First-principles data

r²SCAN + transition-state theory with r²SCAN vibrations run on HfSi [Pnma, no. 62], Hf–Si vacancy pair (remark: this method missed its lab check on diffusion in compounds; a lower path may exist) finished: log₁₀ of the defect's own diffusivity parallel to c (cm²/s, not multiplied by defect concentration) at 300 °C = -21.2
RPBE + transition-state theory with r²SCAN vibrations run on the Lu vacancy on Lu/Si-terminated CrB-type LuSi(001), ideal cut (remark: the same calculation in r2SCAN missed its lab check on pure metals' adatoms; this ideal face wouldn't be stable in equilibrium) finished: log₁₀(D∥ / cm² s⁻¹) of the defect at 300 °C, parallel to [100] = -16.1, common logarithm of the surface mass-transport product δD (cm³/s) for diffusion along [100] in stoichiometric material at 100 °C = -42.8, common logarithm of the surface mass-transport product δD (cm³/s) for diffusion along [100] in stoichiometric material at 300 °C = -31.3, common logarithm of the surface mass-transport product δD (cm³/s) for diffusion along [100] in stoichiometric material at 400 °C = -28.1
RPBE + transition-state theory with r²SCAN vibrations run on W5Si3 [I4/mcm, no. 140], Si self-interstitial (Si_i) (remark: the same calculation in r2SCAN missed its lab check on diffusion in compounds; the barrier is too low for transition-state theory) finished: log₁₀ of the defect's own diffusivity parallel to c (cm²/s, not multiplied by defect concentration) at 300 °C = -4.0
RPBE + transition-state theory with r²SCAN vibrations run on the Li adatom on Li-terminated L12 Al3Li(100), top atoms shifted to the lowest form found in the cut's own cell (remark: the same calculation in r2SCAN missed its lab check on pure metals' adatoms; this form of the face wouldn't be stable in equilibrium) finished: decimal logarithm of the defect diffusivity in cm²/s at 300 °C = -3.8, log10 of the surface mass-transport diffusivity δD (cm³/s) at 100 °C, stoichiometric crystal = -15.9, log10 of the surface mass-transport diffusivity δD (cm³/s) at 300 °C, stoichiometric crystal = -13.8, log10 of the surface mass-transport diffusivity δD (cm³/s) at 400 °C, stoichiometric crystal = -13.3